Within DFT (PBE), orthorhombic HfSi2O6 (space group #21) is found to have a volume of 17.2 A^3/atom.